Calculated properties

Formula  Space group  Case  Theory  Remark  Result
Pb<sub>2</sub>ZrSnSe<sub>6</sub>  Cm  +2.25% [100]/[010] shear strain  PBE  -  hole mass (harmonic mean over directions) 1.162 m_e
CsSb<sub>2</sub>Se<sub>4</sub>  P-1  -  LDA  -  hole mass (harmonic mean over directions) 0.584 m_e
Sr<sub>2</sub>HgP<sub>2</sub>  Ibam  -  PBE  -  hole mass (harmonic mean over directions) 0.296 m_e
MgSnO<sub>2</sub>  P2<sub>1</sub>/m  -  PBEsol  -  hole mass (harmonic mean over directions) 1.204 m_e
TeMoO<sub>6</sub>  P4mm  -  PBEsol  doubtful  hole mass (harmonic mean over directions) 1.509 m_e
MgCd<sub>2</sub>Se<sub>3</sub>  P2<sub>1</sub>  +1% axial strain in the [010] direction  mBJ  -  hole mass (harmonic mean over directions) 0.596 m_e
HfTi<sub>3</sub>O<sub>8</sub>  C222  +2.4% axial strain in the [010] direction  PBE  doubtful  hole mass (harmonic mean over directions) 2.917 m_e
GaAlAs<sub>2</sub>  P3m1  +1.2% isotropic strain within the (0001) plane  PBE  -  hole mass (harmonic mean over directions) 0.138 m_e; energy relative to the unstrained cell 3.030 meV/atom; mean in-plane stress, positive in tension 1.744 GPa
rock-salt strontium selenide  Fm-3m  +3% isotropic strain within the (001) plane  PBEsol  -  hole mass (harmonic mean over directions) 0.415 m_e; energy relative to the unstrained cell 17.08 meV/atom; mean in-plane stress, positive in tension 2.885 GPa
HgZn<sub>3</sub>S<sub>4</sub>  P3m1  +1.5% isotropic strain within the (0001) plane  PBE  -  hole mass (harmonic mean over directions) 0.397 m_e; energy relative to the unstrained cell 3.284 meV/atom; mean in-plane stress, positive in tension 1.692 GPa
In<sub>2</sub>Ga<sub>3</sub>Al<sub>3</sub>N<sub>8</sub>  Pm  +1% isotropic strain within the (100) plane  PBEsol  -  hole mass (harmonic mean over directions) 0.510 m_e; energy relative to the unstrained cell 2.131 meV/atom; mean in-plane stress, positive in tension 2.954 GPa
AlInO3  R32  -  PBE  doubtful  hole mass (harmonic mean over directions) 1.709 m_e